Simulation summary

compound  space group  method  result
PdPt3Ni6  Pm  DFT-r2SCAN  mean separation ⟨d⟩ between platinum and its 12 closest neighbors 2.648 angstrom; mean separation ⟨d⟩ between palladium and its 12 closest neighbors 2.704 angstrom
Ni6Co5Pt  Pm  DFT-r2SCAN  mean separation ⟨d⟩ between platinum and its 12 closest neighbors 2.561 angstrom; mean separation ⟨d⟩ between cobalt and its 12 closest neighbors 2.497 angstrom